Formula, Space group, Case, Method, Remark, Result, observed
Pd2Si, P31m, "Zn substituting for Pd (4-fold site), 1 in 18", PBEsol, -, lattice constant a 6.521 Å; lattice parameter c 3.393 Å; average of the 4 shortest interatomic distances from the doping site 2.545 Å; volume change per atom 0.128 %, -
SnSi3, P3m1, "(11-20) surface, 8.0 Å film, hydrogen-capped", PBE, -, valence band maximum below the vacuum level 4.71 eV, -
tantalum tungsten sulfide (TaWS4), P-6m2, "Sb_W defect, substituted fraction x = 1/4", PBE+D3(BJ), -, energy of substitution 4.52 eV, -
aluminum gallium nitride (AlGa3N4), P-43m, -, PBEsol, -, "E_mix (ref. GaN and AlN, both F-43m) 1.420 meV/atom", -
tantalum digermanide, P6_222, -, WC, -, electronic density of states near the Fermi level (within about 0.4 eV) 0.322 states/eV per atom, -
SnPtS2Se2, Pm, "neutral V_S defect (next to 1 Pt and 2 Sn), 24-atom host supercell, chemical potentials taken from the elemental phases", r²SCAN+rVV10, -, defect formation energy 2.09 eV, -
zinc-blende SiGe (110), -, 15.7 Å film with H-terminated surfaces, LDA, -, calculated energy band gap 0.74 eV, "Si0.5Ge0.5 (alloy, amorphous): optical gap = 1.45 eV (film, hydrogenated a-Si,Ge:H, about 50 at.% Ge, glow discharge, Tauc plot)"
scandium aluminum nitride (Sc2AlN3), C2/m, "(100) slab, 9.2 Å thin film", LDA, -, "calculated direct gap Eg,dir 1.091 eV", -
In3Ga3P3SbAs2, Cm, -, optB88-vdW, doubtful: it includes the strain energy of another functional's geometry, ΔEf -0.18 eV atom⁻¹, -
indium gallium aluminum nitride (InGa3Al2N6), P3m1, "neutral V_N defect (site 4 of 6), 36-atom supercell", WC, -, calculated widest gap in the density of states around EF 0.959 eV; calculated HOMO-LUMO energy gap ΔEHL 0.000 eV, -
wurtzite InN, P63mc, "(11-20) surface, 10.6 Å film", PBEsol, -, E_vac − E_CBM 5.03 eV, InN (P63mc): electron affinity = 5.8 eV (approximate)
Mg2Cd2Zn3HgTe8, Cm, -, PBE, -, ΔEf -0.51 eV atom⁻¹, -